First-principles data

MoP in P-6m2, Au on P's site | r2SCAN (remark: not checked against measurements) | solution energy of Au relative to bulk Au and bulk P: 3.63 eV
an extra Mo atom in amorphous SrTiO3, charge +3, Fermi level at mid-gap, mean over cells' lowest sites | DD-PBE0 on r2SCAN geometries (remark: not checked against measurements; a learned potential made the glass) | solution energy relative to a free Mo atom: -6.11 eV
WSi2 in I4/mmm, Re on W's site | optB86b-vdW on r2SCAN geometries (remark: not checked against measurements; may not be converged with the cell's size) | solution energy of Re relative to bulk Re and bulk W: 0.12 eV
Ru-Al compound Ru₂Al₃ in I4/mmm, #139, Ge-for-Ru substitution, rich limits set by the pure elements or spontaneous vacancies, ignoring other compounds | PBEsol on r2SCAN geometries (remark: not checked against measurements) | heat of solution of bulk germanium at the Ru-rich limit: 2.09 eV | heat of solution of bulk germanium at the Al-rich limit: 0.41 eV
WC (tungsten monocarbide) in P6̄m2, #187, Zr-for-W substitution | r2SCAN (remark: not checked against measurements; may not be converged with the cell's size) | solution energy of Zr relative to bulk Zr and bulk W: 1.08 eV
Ir-Al compound IrAl in Pm3̄m, #221, Fe-for-Ir substitution | optB86b-vdW on r2SCAN geometries (remark: not checked against measurements; may not be converged with the cell's size) | solution energy of Fe relative to bulk Fe and bulk Ir: 0.56 eV
TiSi in Pnma, Cu on Si's site, rich limits set by the pure elements or spontaneous vacancies, ignoring other compounds | optB86b-vdW on r2SCAN geometries (remark: not checked against measurements) | heat of solution of bulk copper at the Ti-rich limit: -0.27 eV | heat of solution of bulk copper at the Si-rich limit: 1.28 eV
single Al interstitial in amorphous sp² BN, charge +3, Fermi level at mid-gap, mean over cells' lowest sites | HSE06 on r2SCAN geometries (remark: not checked against measurements; the glass is a bond-switching model; the glass settled further in some cells; charge or spin leaves the guest in some cells; an electronic state is unsure) | solution energy relative to a free Al atom: -2.57 eV
Os-Al compound OsAl in Pm3̄m, #221, Ca-for-Al substitution, rich limits set by the pure elements or spontaneous vacancies, ignoring other compounds | RPBE on r2SCAN geometries (remark: not checked against measurements) | heat of solution of bulk calcium at the Os-rich limit: 3.00 eV | heat of solution of bulk calcium at the Al-rich limit: 3.73 eV
NbC in Fm-3m, Mn on C's site | r2SCAN (remark: not checked against measurements) | solution energy of Mn relative to bulk Mn and diamond: 4.84 eV
an extra Zn atom in borophosphosilicate glass with three B and two P to 14 Si, charge +2, Fermi level at mid-gap, mean over cells' lowest sites | r2SCAN (remark: not checked against measurements; the glass is a bond-switching model) | insertion energy relative to bulk Zn: 1.81 eV | solution energy relative to a free Zn atom: 0.34 eV
an extra Rh atom in amorphous Si4O5N2, charge 0, mean over cells' lowest sites | r2SCAN+rVV10 on r2SCAN geometries (remark: not checked against measurements; a learned potential made the glass) | insertion energy relative to bulk Rh: 1.85 eV | solution energy relative to a free Rh atom: -3.93 eV
interstitial Ge in organosilicate glass (SiCOH) with CH₂ making up a quarter of the inter-silicon bridges, charge +1, Fermi level at mid-gap, mean over cells' lowest sites | r2SCAN (remark: not checked against measurements; the glass is a bond-switching model) | insertion energy relative to bulk Ge: 3.41 eV | solution energy relative to a free Ge atom: -0.46 eV
added Hf atom in a-Ta₅₀N₃₂O₁₈, relaxed from the largest voids, mean over sites | PBEsol on r2SCAN geometries (remark: not checked against measurements; a learned potential made the glass) | insertion energy relative to bulk Hf: -1.47 eV
TaN (tantalum(III) nitride) in P6̄m2, #187, Pd-for-Ta substitution, rich limits set by the pure elements or spontaneous vacancies, ignoring other compounds | optB86b-vdW on r2SCAN geometries (remark: not checked against measurements) | heat of solution of bulk palladium at the Ta-rich limit: 3.93 eV | heat of solution of bulk palladium at the N-rich limit: 1.27 eV
NiSi (nickel monosilicide) in Pnma, #62, I at an interstitial site, most stable site, I taken from HI with release of H2 | RPBE on rescaled r2SCAN geometries (remark: not checked against measurements; the lowest interstitial has a host atom off its site, which may take a high barrier to reach; the small cell strains the interstitial, raising its energy) | solution energy without ZPE correction: 6.57 eV | heat of solution with the ZPE correction calculated in r2SCAN: 6.59 eV